r2SCAN gives Sr2Na3F7 (I4/mmm) an effective mass of holes in the a–b plane of 8.9 m₀. r2SCAN+rVV10 predicts that PuI2F (R3m) has an effective mass of holes in the a–b plane of 3.8 m₀ and a m*_h,∥c of 12 m₀. r2SCAN+U gives WMgLa2O6 (P-1) a m_h* at 18° from [1−1−1] of 5.8 m₀, a m_h* at 19° from [01−1] of 11 m₀ and a hole effective mass at 15° from the a axis of 18 m₀. r2SCAN predicts that PbAg2Cs2F6 (C2/m) has a hole effective mass m_h* at 12° from the (001) normal of 2.2 m₀, a hole mass along the b-axis of 3.1 m₀ and a hole effective mass at 12° from the a axis of 7.9 m₀. r2SCAN+rVV10 predicts that C8HF7N2 (P32) has a m*_h,∥c of 6.1 m₀. r2SCAN gives AcCsO2 (P63/mmc) an effective mass of holes in the a–b plane of 2.4 m₀ and a m*_h,∥c of 8.1 m₀. r2SCAN+rVV10 gives TlRb3I4 (I4/mmm) an effective mass of holes in the a–b plane of 0.52 m₀ and a m*_h,∥c of 50 m₀. r2SCAN+U+rVV10 predicts that CsRbCo2Cl8 (P-1) has a m_h* at 13° from [11−1] of 3.6 m₀ and a hole effective mass at 21° from the b axis of 12 m₀. r2SCAN+rVV10 predicts that AlBiSe3 (Ama2) has an a-axis hole effective mass of 0.55 m₀, a hole mass along the b-axis of 2.1 m₀ and a m*_h,∥c of 2.7 m₀. r2SCAN gives ZnBaPF (P4/nmm) an effective mass of holes in the a–b plane of 0.41 m₀. r2SCAN+rVV10 predicts that C12H12CuN2O2S (P-1) has a m_h* at 20° from [1−10] of 20 m₀ and a m*_h (∥ [10−1]) of 26 m₀. r2SCAN+rVV10 gives GdNaBr4 (P-1) a m_h* at 24° from [1−11] of 1.3 m₀, a m_h* at 17° from [10−1] of 3.4 m₀ and a m_h* at 25° from [111] of 4.5 m₀.